First-principles data

Ba2BiSbO6 in C2/m, Hf substituting for Bi, 1 in 4
functional: GGA-PBEsol
calculated widest band gap in the vicinity of the Fermi level: 1.790 eV
calculated HOMO-LUMO gap: 0.000 eV

ordered HgS0.6Se0.4 in C2
functional: mBJ
calculated widest band gap in the vicinity of the Fermi level: 0.375 eV
calculated HOMO-LUMO gap: 0.375 eV